Computed values

We ran r2SCAN+SOC on a neutral Mo vacancy defect in WMo<sub>2</sub>Si<sub>6</sub> (space group C222) (36 atoms per supercell, pure elements as reference) (remark: doubtful: it includes the strain energy of another functional's geometry) and found that its formation energy E<sub>f</sub> is 3.09 eV.
We ran PET-OMat-S (machine-learned potential) on a neutral Si vacancy defect in Ge<sub>2</sub>SiN<sub>4</sub> (space group P2<sub>1</sub>/m) (28 atoms per supercell, pure elements as reference) and found that its formation energy E<sub>f</sub> is 11.17 eV.